{"formula": "BaTiO3(110) [P4mm] on top of MnF2(100) [P4_2/mnm]", "xc": "r2SCAN+rVV10", "work of separation (WoS) [J/m^2]": 1.38, "smallest cross-interface atomic separation [Å]": 1.98, "interface dipole (ID) [eV]": -1.21}
{"formula": "TiB(210) [Pnma] on top of CdSe(10-10) [P6_3mc]", "xc": "r2SCAN+rVV10", "remark": "this method failed a lab check: work of separation", "work of separation (WoS) [J/m^2]": 1.38}
{"formula": "Mg(0001) on WC-ended W2C(110) (ζ-Fe2N structure)", "xc": "r2SCAN+rVV10", "interfacial cleavage energy [J/m^2]": 2.80, "work of adhesion (limited to the metal's work of cohesion) [J/m^2]": 1.33, "Young contact angle θ_Y [degrees]": 0, "interfacial distance [Å]": 1.63}
{"formula": "crystalline Hf3TiN4/a-Al2O3 interface", "xc": "r2SCAN with HSE06 band edges", "remark": "a learned potential made the glass; doubtful", "Schottky barrier to the valence band [eV]": 3.246}
{"formula": "YAlO3(100) with a W(110) overlayer", "xc": "r2SCAN+rVV10", "remark": "this method failed a lab check: a work of adhesion's change between two substrates", "interfacial cleavage energy [J/m^2]": 1.79, "work of adhesion (limited to the metal's work of cohesion) [J/m^2]": 1.79, "Young contact angle θ_Y [degrees]": 123}
{"formula": "monolayer SnS on ZrSiS", "xc": "r2SCAN+rVV10", "energy per unit area to separate the interface into unrelaxed slabs [J/m^2]": 0.332, "interlayer distance [Å]": 3.138, "contact work function [eV]": 4.830, "ΔE_vac on adding the sheet [eV]": -0.186}
{"formula": "Si(110)/CaSi interface, with segregated H", "xc": "r²SCAN", "γ_int [J/m^2]": 0.58}
{"formula": "P42/mnm RuO2(110) on I41/amd ZrSiO4(100)", "xc": "r2SCAN+rVV10", "smallest cross-interface atomic separation [Å]": 2.18, "interface dipole (ID) [eV]": -0.28}
{"formula": "VSn2 on GaN(10-10)", "xc": "r2SCAN with HSE06 band edges", "remark": "this method failed its lab check", "Schottky barrier to the conduction band [eV]": 0.78, "Schottky barrier to the valence band [eV]": 2.37}
{"formula": "4H-SiC(0001)/Nb2Se3 interface", "xc": "r²SCAN", "γ_int [J/m^2]": 2.01}
{"formula": "SiGe(110)/NiAl interface", "xc": "r2SCAN with HSE06 band edges", "remark": "this method failed its lab check", "Schottky barrier to the conduction band [eV]": 0.53, "Schottky barrier to the valence band [eV]": 0.50}
{"formula": "Sc3Pt/a-HfSiO4 interface", "xc": "r²SCAN", "remark": "a learned potential made the glass; this method failed a lab check: effective work function on HfO₂", "metal gate effective work function [eV]": 3.725}